Simulation summary

DFT (r2SCAN) gives GaZn₂Rh in P6₃/mmc, No. 194 a density of states at the Fermi level of 0.44 per eV per atom. DFT (r2SCAN) predicts that AlCrRh₂ in Fm3̄m, No. 225 has a density of states at the Fermi level of 1.03 per eV per atom.